- 4H-SiC, Cl substituting for C next to a vacant C site, 4H polytype, charge +2, C1 symmetry, atom: the defect's Cl, with 4 Si as neighbours: RPBE at r2SCAN's lattice Einstein frequency along the stiffest axis (all other atoms fixed) 299 cm^-1
- BN (F4̄3m), O substituting for N next to Si substituting for B, charge 0, Cs symmetry, atom: the defect's O, with 2 B and 1 Si as neighbours: RPBE at r2SCAN's lattice Einstein frequency along the stiffest axis (all other atoms fixed) 853 cm^-1
- θ-Al₂O₃ (C2/m), Ga substituting for Al next to N substituting for O, charge -1, at a 4-fold site of O, Cs symmetry, atom: the defect's N, with 1 Ga and 3 Al as neighbours: RPBE at r2SCAN's lattice Einstein frequency along the stiffest axis (all other atoms fixed) 860 cm^-1
- monoclinic ZrO2 (P21/c), Si on Zr's site next to a vacancy of O, charge -1, at a 3-fold site of O, C1 symmetry, atom: the defect's Si, with 2 O and 1 Zr as neighbours: r2SCAN Einstein frequency along the stiffest axis (all other atoms fixed) 488 cm^-1, single-atom vibrational frequency along the axis of intermediate stiffness with all other atoms frozen 428 cm^-1, single-atom vibrational frequency in the softest direction with all other atoms frozen 253 cm^-1
- wurtzite GaN, P substituting for N next to a native N interstitial, charge -1, C1 symmetry, atom: the defect's P, with 1 N and 3 Ga as neighbours: r2SCAN Einstein frequency along the stiffest axis (all other atoms fixed) 557 cm^-1, single-atom vibrational frequency along the axis of intermediate stiffness with all other atoms frozen 508 cm^-1, single-atom vibrational frequency in the softest direction with all other atoms frozen 270 cm^-1
- wurtzite AlN, Be substituting for Al, charge 0, C3v symmetry, atom: the defect's Be, with 3 N as neighbours: HSE06 at r2SCAN's lattice Einstein frequency along the stiffest axis (all other atoms fixed) 655 cm^-1
- diamond-cubic Ge (Fd-3m), B on Ge's site next to interstitial Li, at the measured lattice, charge 0, C3v symmetry, atom: the defect's B, with 4 Ge and 1 Li as neighbours: r2SCAN (remark: may depend on the cell's size and k-points) Einstein frequency along the stiffest axis (all other atoms fixed) 548 cm^-1, single-atom vibrational frequency along the axis of intermediate stiffness with all other atoms frozen 473 cm^-1, single-atom vibrational frequency in the softest direction with all other atoms frozen 473 cm^-1
- cubic InP (F4̄3m), N substituting for P next to Si substituting for In, charge +1, C3v symmetry, atom: the defect's N, with 1 Si and 3 In as neighbours: r2SCAN Einstein frequency along the stiffest axis (all other atoms fixed) 550 cm^-1, single-atom vibrational frequency along the axis of intermediate stiffness with all other atoms frozen 347 cm^-1, single-atom vibrational frequency in the softest direction with all other atoms frozen 347 cm^-1
- ZB GaAs, As-on-Ga antisite next to B substituting for Ga, charge +1, Cs symmetry, atom: the defect's B, with 4 As as neighbours: r2SCAN Einstein frequency along the stiffest axis (all other atoms fixed) 485 cm^-1, single-atom vibrational frequency along the axis of intermediate stiffness with all other atoms frozen 482 cm^-1, single-atom vibrational frequency in the softest direction with all other atoms frozen 474 cm^-1
- cubic ZnTe, Cl substituting for Te, charge +1, C3v symmetry, atom: the defect's Cl, with 3 Zn as neighbours: HSE06 at r2SCAN's lattice ωE (stiffest axis, all other atoms clamped, 64-site cell, 1 k-point) 129 cm^-1
- HfO2 (Pca21), C on O's site next to N on O's site, charge 0, at a 4-fold site of O, C1 symmetry, atom: the defect's N, with 1 C and 4 Hf as neighbours: r2SCAN Einstein frequency along the stiffest axis (all other atoms fixed) 702 cm^-1, single-atom vibrational frequency along the axis of intermediate stiffness with all other atoms frozen 654 cm^-1, single-atom vibrational frequency in the softest direction with all other atoms frozen 372 cm^-1
- cubic diamond (C), substitutional N next to substitutional N, charge 0, D3d symmetry, atom: one of the defect's two N, with 3 C as neighbours: PBEsol at r2SCAN's lattice Einstein frequency along the stiffest axis (all other atoms fixed) 1003 cm^-1
- zinc-blende GaP, Si substituting for Ga next to Zn substituting for Ga, charge 0, Cs symmetry, atom: the defect's Si, with 4 P as neighbours: r2SCAN Einstein frequency along the stiffest axis (all other atoms fixed) 380 cm^-1, single-atom vibrational frequency along the axis of intermediate stiffness with all other atoms frozen 366 cm^-1, single-atom vibrational frequency in the softest direction with all other atoms frozen 364 cm^-1
- 2H-WSe2 (P63/mmc), P on Se's site next to a vacancy of W, 2H polytype, at the measured lattice, charge -2, C1 but nearly Cs symmetry, atom: the defect's P, with 1 Se and 2 W as neighbours: r2SCAN (remark: the ground state's spin is unsure; may depend on the cell's size and k-points) Einstein frequency along the stiffest axis (all other atoms fixed) 370 cm^-1, single-atom vibrational frequency along the axis of intermediate stiffness with all other atoms frozen 302 cm^-1, single-atom vibrational frequency in the softest direction with all other atoms frozen 176 cm^-1
- cubic Y₂O₃ (Ia3̄), N substituting for O next to Si substituting for Y, charge 0, C1 symmetry, atom: the defect's Si, with 3 O and 1 N as neighbours: r2SCAN Einstein frequency along the stiffest axis (all other atoms fixed) 570 cm^-1, single-atom vibrational frequency along the axis of intermediate stiffness with all other atoms frozen 519 cm^-1, single-atom vibrational frequency in the softest direction with all other atoms frozen 510 cm^-1
- zinc-blende AlAs (F4̄3m), Be substituting for Al next to Te substituting for As, charge 0, C3v symmetry, atom: the defect's Be, with 3 As and 1 Te as neighbours: r2SCAN Einstein frequency along the stiffest axis (all other atoms fixed) 476 cm^-1, single-atom vibrational frequency along the axis of intermediate stiffness with all other atoms frozen 476 cm^-1, single-atom vibrational frequency in the softest direction with all other atoms frozen 366 cm^-1
- HfSiO₄ (I4₁/amd), P substituting for Si next to Ti substituting for Hf, charge -1, Cs symmetry, atom: the defect's P, with 4 O as neighbours: r2SCAN Einstein frequency along the stiffest axis (all other atoms fixed) 789 cm^-1, single-atom vibrational frequency along the axis of intermediate stiffness with all other atoms frozen 770 cm^-1, single-atom vibrational frequency in the softest direction with all other atoms frozen 665 cm^-1
- sinoite (Si₂N₂O), F substituting for O next to a vacant Si site, charge -1, C1 symmetry, atom: the defect's F, with 1 Si as neighbours: PBEsol at r2SCAN's lattice Einstein frequency along the stiffest axis (all other atoms fixed) 691 cm^-1
- hexagonal La2O3 (P-3m1), interstitial O, charge 0, at a 6-fold site of O, Ci but nearly C2h symmetry, atom: the defect's O, with 1 O and 4 La as neighbours: r2SCAN Einstein frequency along the stiffest axis (all other atoms fixed) 687 cm^-1, single-atom vibrational frequency along the axis of intermediate stiffness with all other atoms frozen 355 cm^-1, single-atom vibrational frequency in the softest direction with all other atoms frozen 276 cm^-1
- cubic ZnSe, N substituting for Se, charge -1, Td symmetry, atom: the defect's N, with 4 Zn as neighbours: r2SCAN Einstein frequency along the stiffest axis (all other atoms fixed) 523 cm^-1, single-atom vibrational frequency along the axis of intermediate stiffness with all other atoms frozen 523 cm^-1, single-atom vibrational frequency in the softest direction with all other atoms frozen 523 cm^-1
- rutile GeO₂, Al substituting for Ge next to Si substituting for Ge, charge -1, C2v symmetry, atom: the defect's Si, with 6 O as neighbours: RPBE at r2SCAN's lattice Einstein frequency along the stiffest axis (all other atoms fixed) 569 cm^-1
- β-Ga2O3 (C2/m), Be on Ga's site next to Hf on Ga's site, charge 0, at a 6-fold site of Ga and a 4-fold site of Ga, C1 symmetry, atom: the defect's Be, with 4 O as neighbours: PBEsol at r2SCAN's lattice Einstein frequency along the stiffest axis (all other atoms fixed) 688 cm^-1
- cubic In₂O₃, Li substituting for In, charge 0, C2 symmetry, atom: the defect's O, with 1 O, 1 Li and 2 In as neighbours: r2SCAN Einstein frequency along the stiffest axis (all other atoms fixed) 591 cm^-1, single-atom vibrational frequency along the axis of intermediate stiffness with all other atoms frozen 325 cm^-1, single-atom vibrational frequency in the softest direction with all other atoms frozen 302 cm^-1
- wurtzite ZnO (P63mc), Na on Zn's site next to interstitial Li, charge 0, Cs symmetry, atom: the defect's Li, with 3 O, 1 Na and 5 Zn as neighbours: r2SCAN (remark: the structure may be metastable in r2SCAN) Einstein frequency along the stiffest axis (all other atoms fixed) 595 cm^-1, single-atom vibrational frequency along the axis of intermediate stiffness with all other atoms frozen 481 cm^-1, single-atom vibrational frequency in the softest direction with all other atoms frozen 380 cm^-1